| crystal | space group | system | theory | result |
|---|---|---|---|---|
| cobalt manganese fluoride CoMnF6 | P-1, no. 2 | transition: Curie | r2SCAN+U fit to orders, mean field | mean-field TC from exchange constants fitted to the energies of magnetic configurations 375 K |
| bismuth manganese oxide BiMnO3 | C2/c, no. 15 | - | r2SCAN+U fit to orders, mean field | mean-field TC from exchange constants fitted to the energies of magnetic configurations 405 K |
| titanium vanadium fluoride TiVF6 | R-3, no. 148 | - | r2SCAN+U fit to orders, mean field | mean-field TC from exchange constants fitted to the energies of magnetic configurations 89 K |
| actinium cobalt manganese oxide Ac2CoMnO6 | C2/m, no. 12 | transition: Curie | r2SCAN+U fit to orders, mean field | mean-field TC from exchange constants fitted to the energies of magnetic configurations 473 K |
| nickel manganese oxide Ni2Mn3O8 | C2/m, no. 12 | transition: Curie | r2SCAN+U fit to orders | mean-field TC from exchange constants fitted to the energies of magnetic configurations 262 K; θCW (fit to energies of magnetic configurations) -127 K; spin-wave bandwidth (total-energy mapping method) 70 meV; spin-wave stiffness D from energy mapping 235 meV Å² |
| rubidium sodium manganese fluoride Rb2NaMnF6 | I4/mmm, no. 139 | - | r2SCAN+U fit to orders, mean field | mean-field TC from exchange constants fitted to the energies of magnetic configurations 1 K |
| manganese oxide Mn2O3 | Cc, no. 9 | transition: Curie | r2SCAN+U fit to orders, mean field | mean-field TC from exchange constants fitted to the energies of magnetic configurations 240 K |
| orthorhombic SmTiO3 | - | - | r2SCAN fit to orders, mean field | mean-field TC from exchange constants fitted to the energies of magnetic configurations 156 K |
| Cs3Co2O5 | P212121 | transition: Curie | r2SCAN+U fit to orders | mean-field TC from exchange constants fitted to the energies of magnetic configurations 919 K; θCW (fit to energies of magnetic configurations) -957 K; spin-wave bandwidth (total-energy mapping method) 123 meV; spin-wave stiffness D from energy mapping 1507 meV Å² |
| cesium chromium fluoride CsCr2F6 | Imma, no. 74 | - | r2SCAN+U fit to orders, mean field | mean-field TC from exchange constants fitted to the energies of magnetic configurations 75 K |
| VOF | Pmn21 | - | r2SCAN+U fit to orders, mean field | mean-field TC from exchange constants fitted to the energies of magnetic configurations 474 K |
| Mg2VO4 | I41/amd | - | r2SCAN+U fit to orders, mean field | mean-field TC from exchange constants fitted to the energies of magnetic configurations 4 K |